low-density a-InGaZnO$_{4}$ model with ρ = 5.24 g·cm⁻³, O atom (bonded to 2 In and 1 Ga; 3.93 Å from the defect) at an O vacancy (charge 0; the missing O was bonded to 2 Ga and 1 Zn; nearest metals Zn at 1.5 Å, Ga at 1.5 Å, Ga at 2.6 Å, In at 3.3 Å and In at 3.8 Å) by r2SCAN (remark: such values missed their lab check; a learned potential made the glass; includes a lasting rearrangement of the glass) -> nuclear quadrupole coupling constant C_Q of ¹⁷O 5.58 MHz, electric-field-gradient (EFG) asymmetry η 0.46
*CH$_{3}$CHNHCH$_{3}$ → *CH$_{3}$CNHCH$_{3}$ + *H over Ru(0001) by harmonic transition-state theory on optB88-vdW//rev-vdW-DF2 (remark: the same calculation in rev-vdW-DF2 missed its lab check on barriers) -> log10 of the forward rate constant in s⁻¹ at 200 °C 10.4, log10 of the forward rate constant in s⁻¹ at 300 °C 10.9, log10 of the forward rate constant in s⁻¹ at 400 °C 11.2, log10(k$_{rev}$/s⁻¹) at 300 °C, per site at unit coverages 7.7
otherwise hydrogen-covered silicon (001)-(2×1) surface with SB steps in the rebonded configuration, reaction Si2H6(g) → SiH3* + SiH3* (dissociative adsorption) at the two atoms of the upper terrace's last dimer (bare Si and bare Si), A = 4.73 nm² per surface cell by RPBE//r2SCAN+rVV10 (remark: r2SCAN+rVV10 missed its lab check on barriers) -> E$_{a}$ (relative to the adsorbed state) 0.54 eV, relative energy of the transition state (zero = separated reactants) 0.65 eV, activation energy of the reverse reaction 2.54 eV, overall energy barrier (largest rise from any state to a later one) 0.65 eV
initially bare Cu(111), after adsorbing 6.1 Br per nm², reaction Br(g) → Br(surface), 0.66 nm² cell by rev-vdW-DF2//r2SCAN+rVV10 (remark: r2SCAN+rVV10 missed its lab check) -> ΔE$_{r}$ averaged over coverage from 0 to this value -3.10 eV
θ-aluminum oxide, complex formed by Si substituting for Al and a vacant O site, lowest formation energy configuration for each q by r2SCAN (remark: not checked against measurements) -> min eig(P$_{ij}$), elastic dipole tensor, q = +1, E$_{F}$ − E$_{VBM}$ = 0 (positive for expansion) -10.2 eV, middle of the three eigenvalues of the elastic dipole P, charge state q = +1, Fermi level pinned at the VBM, P > 0 for expansion -5.7 eV, maximum principal elastic dipole, charge +1, E$_{F}$ − E$_{VBM}$ = 0 (positive for expansion) 1.4 eV
pristine NiAl (110) facet, O atom (in Cl3MoO; bonded to Mo, and to Al of the surface) of reacted MoOCl4 (split into Cl3MoO (on Al and Ni) and Cl (on Al and Ni)), at a coverage of 1.08/nm² by RPBE ΔSCF on r2SCAN+rVV10 geometries (remark: its lab check passed, but had no case like this; other products may be lower) -> binding energy of the O 1s photoemission line (zero at the Fermi level, calibrated using one measured line) 530.14 eV
alpha-quartz silicon dioxide (P3$_{2}$21, No. 154), Pb substituting for Si, total magnetic moment 0 μB for q = 0 and 1 μB for q = -1 by DD-r2SCAN (remark: such values missed their lab check) -> reorganisation energy λ for q = 0, starting at the q = -1 equilibrium geometry 1.82 eV, reorganisation energy λ for q = -1, starting at the q = 0 equilibrium geometry 1.52 eV
monoclinic hafnia (P2$_{1}$/c, No. 14), interstitial Au atom, charge +1, atom: Hf with 7 O at 2.06 to 2.25 Å and 1 Au at 2.65 Å, 2.7 Å from the defect by r2SCAN -> ground-state partial charge on hafnium from Bader analysis 2.58 e, change in Hf Bader charge relative to the perfect crystal -0.07 e
Mo self-diffusion along the Σ9 (221)[1-10] symmetric tilt grain boundary in bcc Mo by PBEsol (remark: the same calculation in r2SCAN missed its lab check) -> v_Mo migration energy, [1$\bar{1}$0] direction 0.06 eV, v_Mo migration energy, [11$\bar{4}$] direction 1.56 eV, Mo SIA migration energy along [1$\bar{1}$0] 0.72 eV, Mo SIA migration energy along [11$\bar{4}$] 1.54 eV
tantalum phosphide (I4$_{1}$md, No. 109), unsupported 0.5-nm-thick nanosheet with (100) faces, made, 3-layer slab by RPBE on rescaled r2SCAN geometries (remark: this method missed its lab check on elements' work functions) -> WF 4.57 eV
second transition state for Si–O bond cleavage by aqueous F⁻ in the SiO$_{2}$ cluster model SiF$_{3}$-OSi(OH)F$_{2}$, 3 further explicit waters, etchant at 1 mol/L, associative path; at this point: Si-F forms and H transfer by B3LYP-D4/C-PCM -> distance between the central Si and the leaving O 1.722 Å, imaginary frequency (absolute value) 164 cm⁻¹, forming Si–F bond distance 2.183 Å, entering group–reaction centre–leaving group angle 85 °
wurtzite aluminum nitride (P6$_{3}$mc, No. 186), Ta substituting for Al by r2SCAN with HSE06 band edges (remark: spin-orbit coupling matters here, and is left out; less sure for a partly filled d or f shell; the host's gap may be too narrow) -> (2+/+) thermodynamic transition level above the valence band edge 3.44 eV, (2+/+) thermodynamic transition level below the conduction band edge 2.16 eV, (+/0) thermodynamic transition level above the valence band edge 4.12 eV, (+/0) thermodynamic transition level below the conduction band edge 1.48 eV, (0/−) thermodynamic transition level above the valence band edge 5.27 eV, (0/−) thermodynamic transition level below the conduction band edge 0.33 eV